harmonic transition-state theory on rev-vdW-DF2 predicts that the reaction Co(iPr-dad)2* → Co(iPr-dad)* + iPr-dad* on Si-terminated CoSi2(111) precovered with 6.1 H per nm² (1.49 nm² cell, iPr-dad: 1,4-diisopropyl-1,4-diazabutadiene) (remark: this method missed its lab check on clean surfaces' barriers; a structure isn't fully relaxed; any barrier to entering the layer is left out; may be too fast, as any rise to the separated fragments isn't counted) has a log₁₀ of the reaction probability per gas-surface collision at 300 °C, without blocking by the layer of -6.6. harmonic transition-state theory on RPBE//rev-vdW-DF2 gives the reaction Ru(CH2CHCH2)2(cod)* → Ru(CH2CHCH2)2* + cod* on Ru(0001) precovered with 1.9 CH2CHCH2 per nm² (1.59 nm² cell, cod: 1,5-cyclooctadiene) (remark: DFT didn't follow the whole path; the saddle is mainly another motion than the bond's breaking; may be too fast, as any rise to the separated fragments isn't counted) a log₁₀ of the reaction probability per gas-surface collision at 300 °C, without blocking by the layer of -30.5. harmonic transition-state theory on rev-vdW-DF2 predicts that Co(CH₂CHCH₂)(CO)₃* → Co(CH₂CHCH₂)(CO)₂* + CO* on Cl-precovered (6.4 nm⁻²) Co/Si-terminated CoSi(100) (simulation cell of 1.56 nm² in the surface plane) (remark: this method missed its lab check on clean surfaces' barriers; the barrier may be too high, as the path starts above the reactants' lowest state; the saddle has no imaginary mode on a rigid slab; the surface itself rearranges; the layer rearranges into a higher form than its reference, and a lower one may exist; may be too fast, as any rise to the separated fragments isn't counted) has a log₁₀ of the reaction probability per gas-surface collision at 300 °C, without blocking by the layer of -12.3. harmonic transition-state theory on r²SCAN+rVV10//rev-vdW-DF2 predicts that the reaction Ni(tmeda)Cl2* → Ni(tmeda)Cl* + Cl* on Al/Ni-terminated NiAl(110) precovered with 21.9 Ni per nm² (1.64 nm² cell, tmeda: tetramethylethylenediamine) (remark: the same calculation in rev-vdW-DF2 missed its lab check on clean surfaces' barriers; may include the slab's own magnetism; may be too fast, as any rise to the separated fragments isn't counted; may be bound too weakly, as this method favours another spin; further bonds break past the saddle) has a log10 of the reactive sticking coefficient at 300 °C of 0.0. harmonic transition-state theory on rev-vdW-DF2 predicts that the elementary step CH₃OH* → CH₂OH* + H* on CO-covered Rh(211) with 9.4 preadsorbed CO per nm² (simulation cell of 1.07 nm² in the surface plane) (remark: this method missed its lab check on clean surfaces' barriers; the barrier may be far too high, as the path may not begin at the reactant's lowest pose; any barrier to entering the layer is left out) has a log₁₀ of the reaction probability per gas-surface collision at 300 °C, without blocking by the layer of -4.6. harmonic transition-state theory on optB88-vdW//rev-vdW-DF2 gives the reaction Ni(tmeda)Cl2* → NiCl2* + tmeda* on Ni/Si-terminated NiSi(111) precovered with 2.6 H per nm² (1.54 nm² cell, tmeda: tetramethylethylenediamine) (remark: the same calculation in rev-vdW-DF2 missed its lab check on clean surfaces' barriers; the path may rise further; any barrier to entering the layer is left out; only an estimate, as no saddle converged; may be too fast, as any rise to the separated fragments isn't counted) a log₁₀ of the reaction probability per gas-surface collision at 300 °C, without blocking by the layer of 0.0. harmonic transition-state theory on r²SCAN+rVV10//rev-vdW-DF2 predicts that dissociation of adsorbed SiH₃CH₃ into adsorbed CH₃ and SiH₃ on the Si-terminated (112) surface of tetragonal MoSi₂ carrying 6.5 Br atoms per nm² (simulation cell of 1.24 nm² in the surface plane) (remark: the same calculation in rev-vdW-DF2 missed its lab check on clean surfaces' barriers; the layer has a lower arrangement that the search missed; the surface itself rearranges; the layer rearranges into a higher form than its reference, and a lower one may exist) has a log₁₀ of the reaction probability per gas-surface collision at 300 °C, without blocking by the layer of -23.6. harmonic transition-state theory on rev-vdW-DF2 predicts that the reaction Ir(EtCp)(chd)* → Ir(EtCp)* + chd* on Ir(211) precovered with 7.7 NH per nm² (1.82 nm² cell, chd: 1,3-cyclohexadiene) (remark: this method missed its lab check on clean surfaces' barriers; the barrier may be too high, as the path starts above the reactants' lowest state; may be too fast, as any rise to the separated fragments isn't counted) has a log₁₀ of the reaction probability per gas-surface collision at 300 °C, without blocking by the layer of -0.5. harmonic transition-state theory on rev-vdW-DF2 predicts that H₂O₂* → 2 OH* on O-precovered Mo(110) (10.7 O/nm²) (simulation cell of 1.12 nm² in the surface plane) (remark: this method missed its lab check on clean surfaces' barriers; the layer has a lower arrangement that the search missed; any barrier to entering the layer is left out; no saddle, as the path falls straight to the products) has a log₁₀ of the reaction probability per gas-surface collision at 300 °C, without blocking by the layer of 0.0. harmonic transition-state theory on rev-vdW-DF2 gives HCl dissociation (HCl* → Cl* + H*) on PtSi(011) (b < a < c), Si terminated, at a Pt precoverage of 7.6 per nm² (simulation cell of 1.58 nm² in the surface plane) (remark: this method missed its lab check on clean surfaces' barriers; the layer has a lower arrangement that the search missed; the saddle has no imaginary mode on a rigid slab) a log10 of the reactive sticking coefficient at 300 °C of -0.2. harmonic transition-state theory on RPBE//rev-vdW-DF2 predicts that the reaction Si2Cl6* → SiCl2SiCl3* + Cl* on Si-terminated NbSi2(10-12) precovered with 13.7 Si per nm² (1.53 nm² cell) (remark: the layer has a lower arrangement that the search missed; may be too fast, as any rise to the separated fragments isn't counted) has a log10 of the reactive sticking coefficient at 300 °C of -13.4. harmonic transition-state theory on r²SCAN+rVV10//rev-vdW-DF2 gives the reaction SiH3N(CH3)2* → N(CH3)2* + SiH3* on Ru/Si-terminated CsCl-type RuSi(110) precovered with 12.3 O per nm² (simulation cell of 0.97 nm² in the surface plane) (remark: the same calculation in rev-vdW-DF2 missed its lab check on clean surfaces' barriers; the surface itself rearranges; counts from the reactant's rearranged layer; the top may be too high, as its layer is in a higher form than the reactant's; the search may have missed a lower arrangement of the layer; may include a further rebuilding of the surface; may be too fast, as any rise to the separated fragments isn't counted) a log₁₀ of the reaction probability per gas-surface collision at 300 °C, without blocking by the layer of -22.6.